- WRe (P2_1/m): DFT-r2SCAN volume 15.3 Å³ per atom
- AgZn2AlSe3S (Cm): DFT-HSE06 calculated least direct gap 2.46 eV
- Cd2AlTaO6 (R-3): DFT-r2SCAN magnetic moment 0.00 μB per atom
- ordered Ge0.875Si0.125O2 (Cmmm): r2SCAN+rVV10 electrons' distance to the next band at their edge 2.27 eV, holes' least distance to the next band, among the states near their edge 0.21 eV, hole mass in the lightest direction 1.27 mₑ, hole mass in the heaviest direction 3.13 mₑ, distance from the holes' edge to the other spin's 0.00 eV, holes' distance to the next band at their edge 0.66 eV